Computed values

## Cu3Bi2Cs3S6 [C2/m]
r²SCAN results
ρ_calc: 5.40 g/cm³
decomposition energy (negative if stable): 51 meV atom⁻¹
E_coh: 3.30 eV per atom

## SnCr2Se5 [Pnna]
r2SCAN+rVV10 results
ρ_calc: 5.78 g/cm³
E_coh: 3.73 eV per atom

## Ru2Co4MnB5 [P-3m1]
r²SCAN results
ρ_calc: 7.98 g/cm³
E_coh: 5.51 eV per atom
DOS at E_F: 0.363 per eV per atom

## ScZnO [P21/c]
r²SCAN results
ρ_calc: 5.01 g/cm³
decomposition energy (negative if stable): 78 meV atom⁻¹
E_coh: 5.01 eV per atom
DOS at E_F: 0.28 per eV per atom